Relaxed structures from a DFT study of CN adsorbed on Al/Cu-terminated θ-CuAl2(101)

They can include metastable forms and reference structures, such as a clean host or a free molecule. Learned potentials proposed many of the starting structures, and made any amorphous part.

A slab (Al48CCu24N), relaxed in rev-vdW-DF2 with the first 30 atoms held:
74
Lattice="12.0884 0 0 -3.0221 11.6434 0 0 0 22.5" pbc="T T F"
Al 3.979 2.763 6
Al 10.023 2.763 6
Al 0.957 6.644 6
Al 7.001 6.644 6
Al -2.065 10.525 6
Al 3.979 10.525 6
Cu 0 1.254 6.348
Cu 6.044 1.254 6.348
Cu 3.022 5.135 6.348
Cu 9.066 5.135 6.348
Cu 0 9.016 6.348
Cu 6.044 9.016 6.348
Al 0.957 3.626 6.696
Al 7.001 3.626 6.696
Al 3.979 7.507 6.696
Al 10.023 7.507 6.696
Al 0.957 11.388 6.696
Al 7.001 11.388 6.696
Al 2.065 1.235 7.896
Al 8.11 1.235 7.896
Al -0.957 5.116 7.896
Al 5.088 5.116 7.896
Al 2.065 8.997 7.896
Al 8.11 8.997 7.896
Cu 3.022 3.607 8.244
Cu 9.066 3.607 8.244
Cu 0 7.488 8.244
Cu 6.044 7.488 8.244
Cu 3.022 11.369 8.244
Cu 9.066 11.369 8.244
Al 5.07 2.081 8.591
Al 11.126 2.088 8.597
Al 2.064 5.962 8.589
Al 8.119 5.985 8.598
Al -1.001 9.841 8.586
Al 5.07 9.832 8.602
Al 7.005 3.58 9.741
Al 0.965 11.324 9.742
Al 6.969 11.345 9.7
Al 0.985 3.553 9.753
Al 3.997 7.443 9.765
Al 10.044 7.457 9.828
Cu 3.01 2.035 10.141
Cu 9.05 2.06 10.12
Cu 0.01 5.901 10.13
Cu 6.041 5.934 10.14
Cu 3.025 9.811 10.148
Cu 9.023 9.829 10.223
Al 0.953 0.502 10.514
Al 6.969 0.535 10.488
Al 3.979 4.385 10.508
Al 10.065 4.362 10.466
Al 1.026 8.221 10.491
Al 7.05 8.269 10.562
Al -0.909 9.769 11.523
Al 8.097 5.826 11.609
Al 5.026 2.018 11.677
Al 11.039 2.036 11.706
Al 2.032 5.881 11.664
Al 5.111 9.813 11.653
Cu 3.06 0.421 12.029
Cu 8.969 0.505 11.998
Cu 0.069 4.259 12.024
Cu 6.049 4.329 12.024
Cu 3.079 8.207 12.036
Cu 9.202 8.089 12.13
Al 7.698 2.587 12.34
Al 1.714 10.312 12.34
Al 7.974 10.959 12.282
Al 1.709 2.505 12.365
Al -1.302 6.261 12.369
Al 4.703 6.412 12.351
C 8.76 9.225 13.593
N 8.404 10.258 14.07

A slab (Al48CCu24N), relaxed in rev-vdW-DF2 with the first 30 atoms held:
74
Lattice="12.0884 0 0 -3.0221 11.6434 0 0 0 22.5" pbc="T T F"
Al 3.979 2.763 6
Al 10.023 2.763 6
Al 0.957 6.644 6
Al 7.001 6.644 6
Al -2.065 10.525 6
Al 3.979 10.525 6
Cu 0 1.254 6.348
Cu 6.044 1.254 6.348
Cu 3.022 5.135 6.348
Cu 9.066 5.135 6.348
Cu 0 9.016 6.348
Cu 6.044 9.016 6.348
Al 0.957 3.626 6.696
Al 7.001 3.626 6.696
Al 3.979 7.507 6.696
Al 10.023 7.507 6.696
Al 0.957 11.388 6.696
Al 7.001 11.388 6.696
Al 2.065 1.235 7.896
Al 8.11 1.235 7.896
Al -0.957 5.116 7.896
Al 5.088 5.116 7.896
Al 2.065 8.997 7.896
Al 8.11 8.997 7.896
Cu 3.022 3.607 8.244
Cu 9.066 3.607 8.244
Cu 0 7.488 8.244
Cu 6.044 7.488 8.244
Cu 3.022 11.369 8.244
Cu 9.066 11.369 8.244
Al 5.065 2.072 8.623
Al 11.095 2.08 8.59
Al 2.041 5.957 8.584
Al 8.096 5.971 8.586
Al -0.98 9.837 8.585
Al 5.077 9.848 8.596
Al 0.957 3.564 9.739
Al 7.008 3.608 9.718
Al 3.975 7.454 9.741
Al 7.037 11.334 9.749
Al 10.039 7.443 9.752
Al 0.949 11.323 9.752
Cu 2.967 2.033 10.145
Cu -0.025 5.916 10.134
Cu 6.018 5.933 10.132
Cu 2.995 9.809 10.143
Cu 9.052 9.791 10.137
Cu 9.031 2.04 10.199
Al 6.976 0.506 10.527
Al 10.036 4.319 10.537
Al 3.955 4.399 10.485
Al 7.027 8.233 10.479
Al 0.937 8.26 10.501
Al 0.877 0.508 10.565
Al 5.022 9.666 11.641
Al -1.024 9.757 11.645
Al 4.975 2.024 11.686
Al 8.04 5.834 11.664
Al 2.008 5.891 11.653
Al 11.083 2.026 11.812
Cu 9.075 0.281 11.972
Cu 3.015 0.42 12.027
Cu 0.05 4.325 12.026
Cu 5.974 4.36 12.013
Cu 9.095 8.137 12.019
Cu 2.997 8.191 12.026
Al 1.683 2.543 12.344
Al 7.58 2.625 12.287
Al -1.369 6.362 12.336
Al 4.675 6.455 12.337
Al 1.634 10.28 12.333
Al 7.703 10.159 12.354
C 9.767 1.961 13.425
N 8.679 2.209 13.865

A slab (Al48CCu24N), relaxed in rev-vdW-DF2 with the first 30 atoms held:
74
Lattice="12.0884 0 0 -3.0221 11.6434 0 0 0 22.5" pbc="T T F"
Al 3.979 2.763 6
Al 10.023 2.763 6
Al 0.957 6.644 6
Al 7.001 6.644 6
Al -2.065 10.525 6
Al 3.979 10.525 6
Cu 0 1.254 6.348
Cu 6.044 1.254 6.348
Cu 3.022 5.135 6.348
Cu 9.066 5.135 6.348
Cu 0 9.016 6.348
Cu 6.044 9.016 6.348
Al 0.957 3.626 6.696
Al 7.001 3.626 6.696
Al 3.979 7.507 6.696
Al 10.023 7.507 6.696
Al 0.957 11.388 6.696
Al 7.001 11.388 6.696
Al 2.065 1.235 7.896
Al 8.11 1.235 7.896
Al -0.957 5.116 7.896
Al 5.088 5.116 7.896
Al 2.065 8.997 7.896
Al 8.11 8.997 7.896
Cu 3.022 3.607 8.244
Cu 9.066 3.607 8.244
Cu 0 7.488 8.244
Cu 6.044 7.488 8.244
Cu 3.022 11.369 8.244
Cu 9.066 11.369 8.244
Al 5.041 2.073 8.59
Al 11.122 2.076 8.612
Al 2.062 5.981 8.59
Al 8.089 5.958 8.591
Al -0.96 9.849 8.592
Al 5.069 9.836 8.591
Al 0.951 3.619 9.692
Al 7.005 3.557 9.747
Al 10.029 7.451 9.745
Al 4.002 7.444 9.764
Al 0.973 11.326 9.789
Al 7.008 11.318 9.76
Cu 9.052 2.039 10.144
Cu -0.017 5.937 10.129
Cu 6.027 5.915 10.142
Cu 3.013 9.791 10.144
Cu 9.051 9.804 10.145
Cu 2.979 2.046 10.2
Al 0.978 0.48 10.508
Al 7.035 0.464 10.504
Al 3.966 4.368 10.523
Al 10.008 4.398 10.487
Al 0.999 8.231 10.482
Al 6.997 8.256 10.506
Al 5.099 2.005 11.552
Al -0.98 9.7 11.604
Al 11.064 2.014 11.671
Al 1.989 5.845 11.694
Al 8.053 5.883 11.658
Al 5.036 9.748 11.661
Cu 9.092 0.421 12.035
Cu 6.078 4.3 12.027
Cu -0.058 4.357 12.003
Cu 3.06 8.144 12.032
Cu 9.072 8.191 12.025
Cu 3.1 0.356 12.082
Al 1.595 2.659 12.232
Al 7.727 2.521 12.347
Al -1.368 6.432 12.346
Al 4.682 6.362 12.351
Al 1.684 10.174 12.376
Al 7.696 10.269 12.351
C 2.277 1.601 13.766
N 2.736 0.855 14.551

A slab (Al48CCu24N), relaxed in rev-vdW-DF2 with the first 30 atoms held:
74
Lattice="12.0884 0 0 -3.0221 11.6434 0 0 0 22.5" pbc="T T F"
Al 3.979 2.763 6
Al 10.023 2.763 6
Al 0.957 6.644 6
Al 7.001 6.644 6
Al -2.065 10.525 6
Al 3.979 10.525 6
Cu 0 1.254 6.348
Cu 6.044 1.254 6.348
Cu 3.022 5.135 6.348
Cu 9.066 5.135 6.348
Cu 0 9.016 6.348
Cu 6.044 9.016 6.348
Al 0.957 3.626 6.696
Al 7.001 3.626 6.696
Al 3.979 7.507 6.696
Al 10.023 7.507 6.696
Al 0.957 11.388 6.696
Al 7.001 11.388 6.696
Al 2.065 1.235 7.896
Al 8.11 1.235 7.896
Al -0.957 5.116 7.896
Al 5.088 5.116 7.896
Al 2.065 8.997 7.896
Al 8.11 8.997 7.896
Cu 3.022 3.607 8.244
Cu 9.066 3.607 8.244
Cu 0 7.488 8.244
Cu 6.044 7.488 8.244
Cu 3.022 11.369 8.244
Cu 9.066 11.369 8.244
Al 5.067 2.078 8.591
Al 11.129 2.1 8.59
Al 2.047 5.955 8.591
Al 8.106 5.967 8.592
Al -1.003 9.835 8.59
Al 5.078 9.839 8.612
Al 7.007 3.57 9.746
Al 0.961 11.32 9.747
Al 6.996 11.382 9.692
Al 0.98 3.564 9.764
Al 3.986 7.437 9.76
Al 10.039 7.445 9.788
Cu 3.006 2.034 10.142
Cu 9.049 2.056 10.13
Cu -0.01 5.911 10.144
Cu 6.029 5.923 10.146
Cu 3.008 9.801 10.144
Cu 9.023 9.808 10.2
Al 0.944 0.488 10.523
Al 6.987 0.516 10.487
Al 3.975 4.375 10.507
Al 10.065 4.351 10.482
Al 0.99 8.227 10.504
Al 7.022 8.242 10.507
Al 8.087 5.82 11.605
Al -0.945 9.767 11.553
Al 5.032 2.001 11.658
Al 11.056 1.964 11.693
Al 2.014 5.866 11.661
Al 5.019 9.776 11.671
Cu 3.056 0.419 12.028
Cu 9.011 0.475 12.004
Cu 0.037 4.263 12.033
Cu 6.05 4.309 12.026
Cu 3.048 8.183 12.035
Cu 9.143 8.12 12.08
Al 7.637 10.417 12.231
Al 7.698 2.55 12.346
Al 1.684 10.284 12.347
Al 1.66 2.481 12.351
Al -1.338 6.295 12.376
Al 4.673 6.387 12.351
C 8.319 9.362 13.766
N 8.779 8.624 14.558

A slab (Al48CCu24N), relaxed in rev-vdW-DF2 with the first 30 atoms held:
74
Lattice="12.0884 0 0 -3.0221 11.6434 0 0 0 22.5" pbc="T T F"
Al 3.979 2.763 6
Al 10.023 2.763 6
Al 0.957 6.644 6
Al 7.001 6.644 6
Al -2.065 10.525 6
Al 3.979 10.525 6
Cu 0 1.254 6.348
Cu 6.044 1.254 6.348
Cu 3.022 5.135 6.348
Cu 9.066 5.135 6.348
Cu 0 9.016 6.348
Cu 6.044 9.016 6.348
Al 0.957 3.626 6.696
Al 7.001 3.626 6.696
Al 3.979 7.507 6.696
Al 10.023 7.507 6.696
Al 0.957 11.388 6.696
Al 7.001 11.388 6.696
Al 2.065 1.235 7.896
Al 8.11 1.235 7.896
Al -0.957 5.116 7.896
Al 5.088 5.116 7.896
Al 2.065 8.997 7.896
Al 8.11 8.997 7.896
Cu 3.022 3.607 8.244
Cu 9.066 3.607 8.244
Cu 0 7.488 8.244
Cu 6.044 7.488 8.244
Cu 3.022 11.369 8.244
Cu 9.066 11.369 8.244
Al 5.083 2.1 8.59
Al 11.111 2.079 8.592
Al 2.063 5.971 8.594
Al 8.093 5.955 8.592
Al -0.968 9.836 8.608
Al 5.04 9.836 8.587
Al 0.963 3.573 9.745
Al 7.004 11.32 9.745
Al 0.944 11.38 9.686
Al 7.023 3.562 9.764
Al 3.995 7.447 9.791
Al 10.032 7.438 9.76
Cu 9.049 2.035 10.142
Cu 3.004 2.057 10.131
Cu -0.015 5.926 10.144
Cu 6.036 5.91 10.143
Cu 9.057 9.804 10.145
Cu 2.977 9.812 10.209
Al 0.94 0.521 10.489
Al 6.984 0.49 10.523
Al 4.02 4.349 10.483
Al 10.018 4.378 10.506
Al 7.044 8.224 10.501
Al 0.979 8.254 10.514
Al 5.112 9.771 11.537
Al 2.042 5.825 11.604
Al 5.006 1.959 11.709
Al 11.075 2.007 11.662
Al 8.06 5.867 11.665
Al -1.005 9.784 11.668
Cu 9.102 0.422 12.027
Cu 2.958 0.481 12.009
Cu 0.006 4.314 12.025
Cu 6.082 4.261 12.035
Cu 9.099 8.189 12.035
Cu 3.119 8.112 12.084
Al 1.631 10.483 12.246
Al 1.656 2.56 12.345
Al -1.365 6.394 12.35
Al 7.736 10.292 12.345
Al 7.706 2.483 12.352
Al 4.711 6.291 12.375
N 2.271 9.517 13.736
C 2.755 8.639 14.378
